- cesium potassium iodide (CsKI₂) (space group R-3m): r2SCAN+rVV10 pressure dependence of the mean index of refraction d⟨n⟩/dP 39.08 10⁻³ per GPa, largest stress-optical coefficient 25.2 per TPa, max. AOFM for longitudinal acoustic waves 35.17 10⁻¹⁵ s³/kg, highest value of the Brillouin figure n⁷p²/(ρv) 271.7 10⁻⁹ m² s/kg
- thallium mercury chloride (TlHg₂Cl₅) (space group P2₁/m): r2SCAN+rVV10 pressure dependence of the mean index of refraction d⟨n⟩/dP 62.76 10⁻³ per GPa, largest stress-optical coefficient 51 per TPa, max. AOFM for longitudinal acoustic waves 207.08 10⁻¹⁵ s³/kg, highest value of the Brillouin figure n⁷p²/(ρv) 1184.3 10⁻⁹ m² s/kg